First-principles data

We ran DFT (r2SCAN) on Ga₃Pt₄YSr₂ in P4̄m2, #115 and found that its electrons per atom (filled shells, Y 4d) is 2.1, its band centre from the Fermi level (filled shells, Y 4d) is -2.85 eV, its electrons per atom (filled shells, Pt 5d) is 9.1, its band centre from the Fermi level (filled shells, Pt 5d) is -3.46 eV, its electrons per atom (filled shells, Ga 4s) is 1.3 and its band centre from the Fermi level (filled shells, Ga 4s) is -6.74 eV.
When Sr2PdZnN in P21/m is calculated with DFT (r2SCAN), the electrons per atom (filled shells, Pd 4d) is 9.7, the band centre from the Fermi level (filled shells, Pd 4d) is -2.83 eV, the electrons per atom (filled shells, Zn 3d) is 9.9, the band centre from the Fermi level (filled shells, Zn 3d) is -7.37 eV, the electrons per atom (filled shells, N 2p) is 4.8 and the band centre from the Fermi level (filled shells, N 2p) is -2.31 eV.
We ran DFT (r2SCAN) on Ga₃YBaO₇ in Cmm2, #35 and found that its electrons per atom (filled shells, Ba 5p) is 5.9, its band centre from the valence band top (filled shells, Ba 5p) is -9.89 eV, its electrons per atom (filled shells, Y 4d) is 1.1, its band centre from the valence band top (filled shells, Y 4d) is -2.14 eV, its electrons per atom (filled shells, Ga 4s) is 0.5 and its band centre from the valence band top (filled shells, Ga 4s) is -4.99 eV.
We ran DFT (r2SCAN) on V5MoAl2 in I4/mmm and found that its electrons per atom (filled shells, V 3d) is 3.9, its band centre from the Fermi level (filled shells, V 3d) is -1.71 eV, its electrons per atom (filled shells, Mo 4d) is 5.4, its band centre from the Fermi level (filled shells, Mo 4d) is -2.52 eV, its electrons per atom (filled shells, Al 3p) is 2.5 and its band centre from the Fermi level (filled shells, Al 3p) is -3.05 eV.
We ran DFT (r2SCAN) on AlIr₂Co₂Ti₂Mg in P4̄m2, #115 and found that its electrons per atom (filled shells, Ti 3d) is 2.9, its band centre from the Fermi level (filled shells, Ti 3d) is -2.50 eV, its electrons per atom (filled shells, Co 3d) is 7.9, its band centre from the Fermi level (filled shells, Co 3d) is -1.91 eV, its electrons per atom (filled shells, Ir 5d) is 8.2 and its band centre from the Fermi level (filled shells, Ir 5d) is -3.31 eV.
When Cu4AuBi in F-43m is calculated with DFT (r2SCAN), the electrons per atom (filled shells, Bi 6p) is 3.5 and the band centre from the Fermi level (filled shells, Bi 6p) is -4.22 eV.
When InAlO3 in R-3 is calculated with DFT (r2SCAN), the electrons per atom (filled shells, In 5s) is 0.5, the band centre from the valence band top (filled shells, In 5s) is -4.70 eV, the electrons per atom (filled shells, In 5p) is 0.7, the band centre from the valence band top (filled shells, In 5p) is -3.10 eV, the electrons per atom (filled shells, Al 3p) is 0.7 and the band centre from the valence band top (filled shells, Al 3p) is -3.17 eV.
When RaBe2As2 in I4/mmm is calculated with DFT (r2SCAN), the electrons per atom (filled shells, As 4s) is 1.4, the band centre from the valence band top (filled shells, As 4s) is -10.55 eV, the electrons per atom (filled shells, As 4p) is 4.1 and the band centre from the valence band top (filled shells, As 4p) is -2.73 eV.